rev-vdW-DF2 run on the reaction CH3CH2OH* → CH3CHOH* + H* on Ru(0001) precovered with 2.0 CH2CHCHCH2 per nm², 1.02 nm² cell (remark: this method missed its lab check on clean surfaces' barriers; any barrier to entering the layer is left out) finished: transition-state energy relative to the gas-phase reactant = 0.10 eV
HSE06 ΔSCF on r2SCAN geometries run on monoclinic ZrO2 (P2_1/c), C incorporated on the O sublattice neighboring Y incorporated on the Zr sublattice, charge -1, on the O site with 4 Zr at 2.15 to 2.27 Å, atom: Y with 6 O at 2.19 to 2.37 Å and 1 C at 2.44 Å, part of the defect (remark: such values missed their lab check, which had only other elements) finished: Y 3d XPS chemical shift vs. Y on the Zr site (q = -1) = 0.06 eV
r2SCAN run on cubic Cu (Fm-3m), Ru-Ti complex formed by replacing two Cu atoms with one Ru and one Ti, periodic simulation cell of 108 sites (remark: this method missed its lab check on indium's pairs in Cu and Ag; the interaction reaches far, so further shells and periodic images may matter) finished: Eb of the most stable configuration found (Eb > 0 for attraction) = 0.808 eV
r2SCAN+rVV10 run on hydroxylated (0001) surface of α-Al2O3 at a bridging OH coverage of 15.3 nm⁻², band of the bend of OH bonded to Hf (one mode per cell) at the reacting site before the step O-H* + O-Hf(OH)3* → (O)2Hf(OH)2* + H2O (earlier: HfCl4 binds at O-H and loses Cl as HCl, then H2O replaces the grafted group's Cl with OH, releasing HCl (three times)), 1.4 nm² surface cell (remark: less sure, as it couples to atoms that were held) finished: contribution of the assigned motion to the band = 46 %
r2SCAN on r2SCAN+rVV10 geometries run on hydroxylated (0001) slab of hexagonal La2O3 (OH coverage: 10.0 nm⁻²), surface O atom (bonded to H and 3 La; donating an H bond to S; 0.7 Å below the adsorbate-free surface's top heavy atom) beside reacted H2S (split into SH (on La) and H (on O)), adsorbed at a surface density of 0.83 × 10¹⁴ per cm² (remark: one of several forms of this termination; the surface is metastable, as it has a lower form; other products may be lower; a little less sure, as it converged slowly) finished: Q_Bader of O (final state, incl. core-hole charge) = -0.95 e
r2SCAN on HSE06 geometries run on Si, substitutional S impurity neighboring the H interstitial, defect charge 0, electron spin 1/2, point symmetry close to C_3v (remark: the cell is far too small for this state) finished: summed spin population Σρ(H) = 0.00 electrons, summed spin population Σρ(S) = 0.04 electrons, summed spin population Σρ(Si) = 0.96 electrons
RPBE//rev-vdW-DF2 run on CH3CCH2 adsorbate on Al/Cu-terminated η2-CuAl(001) slab (axes b < c < a) (remark: the same calculation in rev-vdW-DF2 missed its lab check) finished: ΔEf [CH4(g)/H2(g) reference] = 3.37 eV
HSE06 on r2SCAN geometries run on hexagonal SiC (P6_3mc), substitutional Ta on the Si site at the Si-core vacancy-type Frank partial, 4H polytype, b = 1/4[0001], line direction ⟨11-20⟩, fault plane (0001), lowest-energy core found, one defect every 12.3 Å along the line (remark: the same calculation in r2SCAN missed its lab check in Si) finished: dislocation binding energy for a Fermi level 0.59 eV above the valence band maximum, positive if attractive = 1.25 eV, dislocation binding energy for a Fermi level 2.27 eV above the valence band maximum, positive if attractive = 1.80 eV
r2SCAN run on Hf0.5Zr0.5O2:Al,P (3.12 and 3.12 cat%, respectively) in the monoclinic P21/c phase, no applied stress, one SQS realization with cell contents Hf15Zr15AlPO64 (remark: not checked against measurements) finished: mean high-frequency relative permittivity = 4.58
PBE0-D3(BJ) on r2SCAN+rVV10 geometries run on GeSe glass, one H2O molecule, diffusion bottleneck in a single cell, its center 2.62 Å from the closest atom of the guest-free glass, closest contact d(H–Se) = 2.33 Å (remark: not checked against measurements; a learned potential made the glass) finished: activation energy of permeability (peak of the lowest-barrier path across the glass, gas-phase reference) = 0.06 eV, bottleneck energy of the easiest diffusion path through the glass, relative to the most stable site = 0.68 eV
LAK on r2SCAN geometries run on a-InGaZnO (In:Ga:Zn = 3:2:1), Zn atom (neighbours O at 1.95, 1.98, 2.16 and 2.28 Å; H at 1.77 Å; nearest metal In at 3.10 Å; 1.77 Å from the defect) at interstitial H (charge -1; as H on metal; nearest metals Zn at 1.8 Å, In at 1.8 Å, In at 2.7 Å, Zn at 3.3 Å and Zn at 3.3 Å) (remark: such values missed their lab check; a learned potential made the glass; usually not the lowest form at this charge) finished: zinc-67 quadrupolar coupling C_Q = -25.8 MHz, quadrupolar asymmetry = 0.54
r2SCAN with half a core hole run on a-InGaZnO (In:Ga:Zn = 1:2:1), O atom (of a hydroxyl; neighbours Ga at 1.87 Å (which has 4 O), Zn at 2.02 Å (4 O); H at 0.970 Å; 0.97 Å from the defect) at interstitial H (charge +1; as a hydroxyl; nearest metals Ga at 2.5 Å, Zn at 2.5 Å, Zn at 2.6 Å, In at 2.8 Å and Ga at 3.0 Å), 1 eV broadening, energies calibrated against the measured ZnO peak (remark: not checked against measurements; a learned potential made the glass) finished: peak photoabsorption cross section in the single-peaked O K-edge spectrum = 1.61 Mb
optB88-vdW//rev-vdW-DF2 run on Pt(C2H5)F5 on Pt(111) (remark: the same calculation in rev-vdW-DF2 missed its lab check) finished: formation energy taking Pt(s), CH4(g), HF(g) and H2(g) as the reference states = 4.32 eV
HSE06//r2SCAN+rVV10 run on hydroxylated MgO(111), with 13.1 bridging OH per nm², after adsorbing 2.2 HCl per nm², 0.92 nm² cell finished: valence band maximum of the slab's upper half relative to vacuum = -7.20 eV, lowest empty level of the top half of the slab, measured from vacuum = -1.75 eV
DD-RSH-CAM run on cubic ordered Ga0.75Al0.25P (P-43m), K incorporated on the Ga sublattice, chemically ordered alloy finished: d_min(K–P), q = -2 = 2.81 Å, Δr(K) from the lattice site, q = -2 = 0.68 Å
PBEsol at r2SCAN's lattice run on AlAs, C incorporated on the As sublattice neighboring the H interstitial, charge 0, C3v symmetry, local vibrational mode: the 2nd highest of 9, 2-fold degenerate finished: harmonic vibrational frequency (64-site supercell, single k-point) = 677 cm⁻¹
PW6B95-D3(BJ)//ωB97X-D3(BJ) run on the product complex of the gas-phase protolysis Ni(acac)2 + HI → Ni(acac)I + Hacac, triplet; Hacac: acetylacetone (enol), acac: acetylacetonate (remark: not checked against measurements; a ground state's spin is unsure) finished: enthalpy relative to the separated reactants at 298 K = -77.6 kJ mol⁻¹
r2SCAN ΔSCF on r2SCAN+rVV10 geometries run on hydroxylated wurtzite ZnO(0001) (5.6 bridging OH/nm²), surface Zn atom (bonded to 4 O, and to Cl of the adsorbate; 1.2 Å below the adsorbate-free surface's top heavy atom; one of 2 alike) beside reacted Cl2 (split into Cl (on Zn) and Cl (on O and Zn)), adsorbed at a surface density of 0.92 × 10¹⁴ per cm² (remark: its lab check passed, but had no case like this; the slab has an unscreened polarization field; the slab's own field lowers the top's lines by roughly 0.2 eV against the substrate's; its calibration, in a metal, may not carry over; other products may be lower) finished: Zn 2p3/2 core ionization energy (relative to the vacuum level of the surface with no adsorbate, calibrated using one experimental peak) = 1024.28 eV
HSE06-D3(BJ) on r2SCAN+rVV10 geometries run on antiparallel bilayer of MgBr2 on HfSe2 with AbC CbA stacking, anion positions in capital letters, lowest plane first, strained to remove the lattice mismatch (remark: not checked against measurements; sensitive to the layer spacing, which this method didn't relax) finished: stacking energy with respect to AbC AcB = 90.32 meV per unit cell
HSE06-D3(BJ)//r2SCAN+rVV10 run on hydrogen-covered Si(001) (2×1 reconstruction, lateral strain −3.0%), neutral Al atom on Si's site, cell area 2.22 nm² (remark: its electronic state is in doubt; its k-points omit Γ, so the gap may be too wide) finished: calculated gap of the thin slab with its surface states (with Al in the ninth atomic layer) = 0.19 eV, highest occupied level of the slab (with Al in the ninth atomic layer, relative to vacuum) = -5.01 eV, lowest unoccupied level of the slab (with Al in the ninth atomic layer, relative to vacuum) = -4.82 eV
ωB97X-D3(BJ) run on transition state of the gas-phase protolysis SnCl2 + CH3C(O)OH → Sn(CH3C(O)O)Cl + HCl, on the singlet potential energy surface finished: imaginary-mode wavenumber (magnitude) = 108 cm⁻¹, Hirshfeld group charge Q of the atoms originating from the first reactant = 0.13 e
PBEsol on r2SCAN+rVV10 geometries run on slab model of the orthorhombic Pca21 HfO2 (111) surface (free-standing, 5 cation layers), polar axis [001], Cl-substituted surfaces, 1 O per 45 Å² on each face exchanged for 2 Cl apiece (remark: not checked against measurements; it may have no barrier to the lower form; only metastable) finished: vacuum-level shift on going from the negatively to the positively polarised face = -1.87 eV
r2SCAN run on amorphous gallium zinc oxide with an atomic Ga:Zn ratio of 2:1, O atom (bonded to 2 Ga and 1 Zn; 3.62 Å from the defect) at an O vacancy holding one H (charge -1; as H on metal; the missing O was bonded to 2 Ga and 1 Zn; nearest metals Ga at 1.7 Å, Zn at 2.0 Å, Ga at 2.5 Å, Zn at 3.0 Å and Ga at 3.1 Å) (remark: such values missed their lab check; a learned potential made the glass; metals trap two of the electrons) finished: ¹⁷O QCC (C_Q) = 6.31 MHz, quadrupolar asymmetry = 0.38
RPBE//rev-vdW-DF2 run on H2* → 2 H* on Al/Ir-terminated IrAl(110) with 8.8 CH3 per nm² preadsorbed, supercell area of 1.02 nm² (remark: the barrier may be too low, as DFT didn't follow the whole path; the clean surface's value is doubtful; it binds differently on the clean surface) finished: ETS(covered) − ETS(clean), both relative to the gas phase = 1.49 eV